When a surface Al atom (bonded to 5 O, and to N of the adsorbate; 1.9 Å below the adsorbate-free surface's top heavy atom) beside intact adsorbed EtNH2 on a-Al2O3 with OH coverage of 7.2 nm⁻² (surface concentration Γ = 0.90 nm⁻²) is calculated with r2SCAN on r2SCAN+rVV10 geometries (remark: one small patch, and a learned potential made the glass; the surface is metastable, as it has a lower form), the Bader atomic charge q(Al) in the electronic ground state is 2.51 e and the Al Bader charge (core-hole state, incl. hole charge) is 2.94 e.
When a surface Al atom (bonded to F and 3 N; 1.7 Å below the adsorbate-free surface's top heavy atom; one of 3 alike) beside intact adsorbed SiMe3Cl on AlN(0001) with 3/4 ML of F (1 ML = one per top-layer Al atom) (surface concentration Γ = 1.00 nm⁻²) is calculated with r2SCAN on r2SCAN+rVV10 geometries (remark: the slab has an unscreened polarization field; at best metastable, as a reacted form is lower; a bond of the surface opens), the Bader atomic charge q(Al) in the electronic ground state is 2.43 e, the Al Bader charge (core-hole state, incl. hole charge) is 2.79 e and the CLS_max − CLS_min for Al 2p3/2 over like atoms (initial state) is 0.10 eV.